Simulation summary

At the r2SCAN ΔSCF level, an O atom (neighbours Ga at 1.91 Å (which has 5 O), Zn at 2.01 Å (5 O), In at 2.08 Å (4 O); 2.61 Å from the defect) at an O vacancy (charge 0; the missing O was bonded to 2 In, 1 Ga and 1 Zn; nearest metals In at 1.8 Å, Zn at 1.9 Å, Ga at 2.2 Å, In at 2.7 Å and Zn at 3.2 Å) in amorphous InGaZnO₄ (a-InGaZnO₄) (remark: not checked against measurements; a learned potential made the glass) shows a core-level O 1s binding-energy shift (relative to its element's mean in the defect-free film) of -0.37 eV.

According to r2SCAN ΔSCF on r2SCAN+rVV10 geometries, an O atom (in O4Ru; bonded to Ru, and to C of the surface) of reacted RuO4 (turned into CH3O4Ru (with CH3 from the slab, on Si)) on amorphous SiO2 with 2.1 OSiMe3 and 2.1 OH per nm² (surface concentration Γ = 0.69 nm⁻²) (remark: not checked against measurements; one small patch, and a learned potential made the glass; the surface is metastable, as it has a lower form; other products may be lower) has a core-level O 1s binding-energy shift (relative to O bonded to Ru in gaseous RuO4) of -2.33 eV, an initial-state part of the O 1s shift (relative to O bonded to Ru in gaseous RuO4) of -1.71 eV and a final-state (screening) part of the O 1s shift (relative to O bonded to Ru in gaseous RuO4) of -0.62 eV.